DFT results

compound & symmetry & system & method & remark & cell volume per atom [Å³/atom] \\
\hline
CuAlSiO$_4$ & I2$_1$2$_1$2$_1$, orthorhombic & at 3 GPa & MACE-MPA-0 (machine-learned potential) & - & 11.0 \\
MgSe & P6$_3$mc, hexagonal & - & DFT (LDA) & - & 25.4 \\
Ti$_2$WSi$_2$Ge$_4$ & C2, monoclinic & +1.6% uniaxial strain along [010] & MACE-MPA-0 (machine-learned potential) & - & 15.2 \\
Bi$_2$FeAlO$_6$ & R3, rhombohedral & -0.5% uniaxial strain along [0001] & MACE-MPA-0 (machine-learned potential) & not the ground state & 12.3 \\